ScCo2Ga2 (#139) by LDA (remark: doubtful: it includes the strain energy of another functional's geometry) => energy of formation -0.36 eV/atom
PtAlIn (#129), 1 + 1 superlattice by MS-B86bl => energy of formation -0.72 eV/atom
TaNbRu2Co2Pt2 (#47), 2 + 2 superlattice by MACE-MPA-0 (machine-learned potential) => energy of formation -0.39 eV/atom
Cd4MgHgSe4Te2 (#25), 1 + 1 superlattice by LDA (remark: doubtful: it includes the strain energy of another functional's geometry) => energy of formation -0.50 eV/atom
NaLiTi2S4 (#11), 2 + 2 superlattice by HSE06 => energy of formation -1.51 eV/atom
Co8N (#225) by r²SCAN (remark: doubtful: it includes the strain energy of another functional's geometry) => energy of formation 0.06 eV/atom
PdNiIn2Bi (#156) by AM05 (remark: doubtful: it includes the strain energy of another functional's geometry) => energy of formation -0.17 eV/atom
Li4SiGeTe6 (#25), 1 + 1 superlattice by optB88-vdW (remark: doubtful: it includes the strain energy of another functional's geometry) => energy of formation -0.57 eV/atom
ZrNbC (#164), 2 + 2 superlattice by SCAN+rVV10 => energy of formation -0.63 eV/atom
SrCaMg4In2O2 (#123), 2 + 2 superlattice by AM05 (remark: doubtful: it includes the strain energy of another functional's geometry) => energy of formation -1.09 eV/atom
ZrTiSe2S2 (#8), 1 + 1 superlattice by r2SCAN+D3(BJ) => energy of formation -1.57 eV/atom
CaUSi4 (I-4m2), 1 + 1 superlattice by PET-OMat-S (machine-learned potential) => energy of formation -0.30 eV/atom